famatinite-type Cu3SbSe4, Re-for-Sb substitution (ReSb), 1 out of 4 / HSE06 (remark: doubtful: the run may have ended in a false, metastable or unconverged electronic or spin state) / substitutional energy 1.52 eV